Simulation summary

1. CaTeO4 (Pbcn): DFT-HSE06 computed min. direct gap 4.35 eV
2. Ru₇Ba₂O₁₈ (P1̄): DFT-HSE06 computed min. direct gap 1.19 eV
3. SnBaO₂ (P2₁/c): DFT-HSE06 computed min. direct gap 2.16 eV
4. AlHg₂CuS₄ (I4̄): DFT-HSE06 computed min. direct gap 1.34 eV, computed electronic band gap Eg with SOC included 1.33 eV
5. SnSiSe₄ (I4̄): DFT-HSE06 computed min. direct gap 2.62 eV, computed electronic band gap Eg with SOC included 2.53 eV
6. Cu₂Sr₄O₇ (Cmmm): DFT-HSE06 computed min. direct gap 2.06 eV, computed electronic band gap Eg with SOC included 1.90 eV
7. NiBi₁₇Y₆O₃₆ (P1): DFT-HSE06 computed min. direct gap 1.83 eV
8. BiAg₃Se₄ (P2₁/c): r²SCANh computed min. direct gap 0.78 eV, density ρ 7.12 g/cm³, formation energy with respect to competing phases 33 meV atom⁻¹
9. Tl₂KBSe₃ (P2₁/m): DFT-HSE06 computed min. direct gap 1.54 eV, computed electronic band gap Eg with SOC included 1.32 eV
10. Mn₂TeO₆ (P4₂/mnm): DFT-HSE06 computed min. direct gap 2.37 eV
11. AlLaTeO₆ (P312): DFT-HSE06 computed min. direct gap 5.75 eV
12. BeY₂O₄ (Pnma): DFT-HSE06 computed min. direct gap 5.80 eV, computed electronic band gap Eg with SOC included 5.80 eV, density ρ 4.59 g/cm³, formation energy with respect to competing phases 27 meV atom⁻¹
13. Gd₂Rb₂Sb₂Se₉ (C2/m): DFT-HSE06 computed min. direct gap 1.70 eV
14. Cu2GeSeS2 (Cmc21): DFT-HSE06 computed min. direct gap 1.29 eV, computed electronic band gap Eg with SOC included 1.28 eV
15. KGe₂N₃ (Cmc2₁): HSE06+D3 computed min. direct gap 3.59 eV, computed electronic band gap Eg with SOC included 3.59 eV, density ρ 4.93 g/cm³, formation energy with respect to competing phases -113 meV atom⁻¹
16. RhAs₂ (rhodium diarsenide) (P2₁/c): DFT-HSE06 computed min. direct gap 0.76 eV, computed electronic band gap Eg with SOC included 0.67 eV; vs measured: optical gap = 1.15 eV (powder, 298 K, diffuse reflectance)